Simulation summary

bare Pt(111), one impact of a neutral 6.8 eV Xe atom, incident at 45° from the normal, on a line that passes 1.09 Å from Pt at the top and 1.00 Å from Pt at the top, slab at 0 K
functional: r2SCAN molecular dynamics
remark: one trajectory, not a mean
kinetic energy of the atoms that stay (at the run's end, after 394 fs): 1.30 eV
gain in potential energy (at the run's end, after 394 fs): 1.12 eV
energy carried off by the damping that stands for the surrounding solid (at the run's end, after 394 fs): 0.75 eV

Zr5Sb4 (space group P63/mcm), r2SCAN structure
functional: r2SCAN + Boltzmann transport with a constant relaxation time
remark: this method missed its lab check on Hall coefficients for a constant mean free path; the mean Hall coefficient's sign depends on the scattering that is assumed; so anisotropic that a polycrystal's value can lie far from the mean
ordinary weak-field Hall coefficient at 295 K (negative if electron-like) (field along a): -9.51 ×10⁻¹⁰ m³/C
ordinary weak-field Hall coefficient at 295 K (negative if electron-like) (field along c): 8.29 ×10⁻¹⁰ m³/C
ordinary weak-field Hall coefficient at 295 K (negative if electron-like) (averaged over directions): -3.58 ×10⁻¹⁰ m³/C

cyclic adsorbate cyclo[CH₂CH₂CH₂CHCH] on a Ru(0001) slab
functional: optB88-vdW//rev-vdW-DF2
remark: the same calculation in rev-vdW-DF2 missed its lab check
adsorption energy (negative if bound): -1.40 eV
formation energy (against CH4(g) and H2(g)): 3.40 eV

the reaction CH3I* → CH3* + I* on Al/Ni-terminated NiAl(110)
functional: RPBE//rev-vdW-DF2
remark: not checked against measurements
reaction energy (each species adsorbed separately): -0.69 eV

amorphous InGaZnO4 of low density (4.75 g/cm³), Ga atom (bonded to 4 O; 3.15 Å from the defect) at interstitial H (charge +1; as a hydroxyl; nearest metals Ga at 2.4 Å, Zn at 2.6 Å, Ga at 3.2 Å, In at 3.2 Å and Ga at 3.4 Å)
functional: r²SCAN
remark: not checked against measurements; a learned potential made the glass; includes a lasting rearrangement of the glass; without the cell's charged background, about 0.2 eV higher per unit of positive charge; with the core hole its sign may differ
initial-state Ga 1s binding-energy shift (relative to its element's mean in the defect-free film): -0.42 eV
initial-state Ga 1s binding-energy shift (relative to the same atom without the defect): 0.11 eV

gaseous Ru(NH3), name: ammineruthenium
functional: PBE0-D3(BJ)//ωB97X-D3(BJ)
remark: not checked against measurements
anion vertical detachment energy (the anion is in loosely held pieces): 0.95 eV

amorphous Ga2O3, Ga atom (bonded to 4 O; 3.80 Å from the defect) at interstitial H (charge +1; as a hydroxyl; nearest metals Ga at 2.3 Å, Ga at 2.3 Å, Ga at 2.8 Å, Ga at 2.8 Å and Ga at 3.2 Å)
functional: HSE06 on r2SCAN geometries
remark: such values missed their lab check; a learned potential made the glass
quadrupole coupling C_Q of ⁷¹Ga: 20.6 MHz

non-crystalline SiO₂ with 4.1 surface OH groups per square nanometer, reaction O-H* + Ru(EtCp)2 → O-Ru(EtCp)* + EtCpH (Ru(EtCp)2 = bis(ethylcyclopentadienyl)ruthenium) at a full inhibitor layer of 1,3-diisopropylimidazol-2-ylidene (bound by IiPr + H* → C9H17N2*; 0.7 per nm²), simulation cell cross-section 1.45 nm²
functional: ωB97M-V//r2SCAN+rVV10
remark: not checked against measurements; one patch of a glass that a learned potential made; the slab has a lower form
transition-state energy (relative to the separated reactants): 1.23 eV
activation barrier (from the adsorbed state): 2.21 eV
reaction energy (from the separated reactants to the adsorbed products): 0.40 eV
reaction energy (from the separated reactants to the separated products): 2.14 eV